First-principles data

Within r²SCAN+rVV10, Ba2CdAs2 in Cmc21 is found to have a static permittivity of 17.1.
Within DFT-r2SCAN, rhombohedral HoIn₃Te₄ in R3̄m, rhombohedral is found to have a volume of 32.3 Å³ per atom.
orthorhombic Ca₂SiO₄ in Pna2₁, orthorhombic (spin polarisation off) was studied in DFT-r2SCAN, where its energy of formation equals -3.31 eV per atom. Experiment gives Ca2SiO4 (β (larnite), P21/c) a formation enthalpy of -2307 kJ/mol, or -3.416 eV/atom (298 K).
rhombohedral La₂H₅ in R3̄m, rhombohedral was studied in r²SCAN+rVV10, where its energy of formation equals -0.73 eV per atom.
monoclinic Sc₂(CN₂)₃ in C2/m, monoclinic (gap: own, wavelength: 589, thickness: 500) was studied in r²SCAN with independent particles and r²SCAN's gap, where its electronic permittivity by independent particles equals 4.67.
monoclinic PdZr₂SeS₃ in Pm, monoclinic was studied in DFT-r2SCAN, where its density equals 5.10 g/cm³, its energy above competing phases equals 31 meV/atom and its cohesive energy equals 5.30 eV/atom.
Within r²SCAN+rVV10, monoclinic BaC₄O₄ in C2/m, monoclinic is found to have a lowest optical vibration at Γ of 113 cm⁻¹ and a highest vibration at Γ, with the longitudinal shift of 1818 cm⁻¹.
orthorhombic PdAsS in Pmn2₁, orthorhombic was studied in r²SCAN, for the best-conducting or the mean polarisation, where its energy of the lowest plasmon for the best-conducting or the mean polarisation equals 19.77 eV.
orthorhombic LiMgVO₄ in Imma, orthorhombic was studied in DFT-r2SCAN (remark: without LO-TO splitting), where its top optical phonon equals 862 cm⁻¹.
MgPtGe in F-43m was studied in DFT-PBE, where its density equals 8.53 g/cm³, its energy above competing phases equals 40 meV/atom, its cohesive energy equals 4.17 eV/atom and its states at Fermi level equals 0.46 per eV per atom.
Within DFT-HSE06, tetragonal Pb₂ZnWO₆ in I4mm, tetragonal is found to have a calculated band gap of 3.43 eV.
tetragonal SrPd₂Bi₂ in P4/nmm, tetragonal was studied in r²SCAN+rVV10, where its highest plasma frequency of any direction equals 4.60 eV and its difference between the highest and the lowest plasma frequency equals 2.32 eV.
Within DFT-r2SCAN, tetragonal Ag₂SrSiS₄ in I4̄2m, tetragonal is found to have a density of 4.34 g/cm³, an energy above competing phases of -13 meV/atom and a cohesive energy of 4.02 eV/atom. As measured, it has a density of 4.379 g/cm³ (tetragonal, X-ray density).
TiW2NiB3 in C2/m was studied in r²SCAN+rVV10, where its net moment equals 0.00 μB per atom.
Within r²SCAN+rVV10, orthorhombic Y₃Ru₂Ge₃ in Cmcm, orthorhombic is found to have a spin polarisation of the current, negative for the minority spin of 0.0 %, a root-mean-square Fermi velocity of 3.02 10⁵ m/s, a lowest plasma frequency of any direction of 1.76 eV, a resistivity times mean free path of 33.6 10⁻¹⁶ Ω m², a resistivity times mean free path, along the best axis of 22.0 10⁻¹⁶ Ω m² and a resistivity times mean free path, along the worst axis of 48.1 10⁻¹⁶ Ω m².
Within r²SCAN+D4, trigonal HgP₂ in P3̄m1, trigonal is found to have a density of 6.29 g/cm³.